Calculated properties

MS2 run on wulfenite (lead(II) molybdate) (remark: doubtful: it includes the strain energy of another functional's geometry) finished: ΔEf = -1.77 eV atom⁻¹ [experimental value: formation enthalpy = -1051.9 kJ/mol (wulfenite, 298.15 K)]
r2SCAN+rVV10 run on BaGa (R-3m, no. 166), neutral O interstitial (O(i)), barium-rich, 28 atoms/cell finished: defect formation enthalpy ΔHf = -4.19 eV
DFT (r2SCAN) run on MgBeSe2 (I-42d), (110) surface, 10.0 Å film finished: electron affinity (EA) = 2.94 eV
vdW-DF2 run on Hf2TaSe6, neutral Ta-on-Hf antisite in a sheet, 36-atom cell finished: work function φ = 5.31 eV
DFT (r2SCAN) run on NiSbO2(001) (C2221, no. 20), slab thickness = 9.8 Å (remark: doubtful: it includes the strain energy of another functional's geometry) finished: γ_surf = 0.80 J/m^2
PET-OMAD-S (machine-learned potential) run on HfIrGe (Pnma, no. 62), neutral Hf vacancy (V(Hf)), supercell size: 24 atoms, reference: pure elements finished: defect formation enthalpy ΔHf = 3.01 eV
BEEF-vdW run on Hg2SnGeAsP3 (P1, no. 1) finished: ΔEf = 0.10 eV atom⁻¹
hybrid DFT (HSE06) run on SrCa2Zn3(110) (P4/mmm, no. 123), slab thickness = 10.4 Å (remark: doubtful: it includes the strain energy of another functional's geometry) finished: γ_surf = 0.62 J/m^2